{"formula": "orthorhombic MgGeN2", "sg": "Pna21", "xc": "r2SCAN with spin–orbit coupling", "spin splitting ΔEVB [meV]": 1, "conduction-electron spin splitting [meV]": 0.00}